We ran GGA-PBE on a vanadium-for-Fe substitution (6-fold site) in Co3Fe3O8 in R-3m, #166 (1 in 6) and found that its electronic density of states near the Fermi level (within about 0.4 eV) is 0.726 states/eV per atom, its spin polarization near the Fermi level is -46.56 %, its net spin magnetic moment per cell is 17.51 μB and its largest local magnetic moment (spin contribution) is 3.526 μB.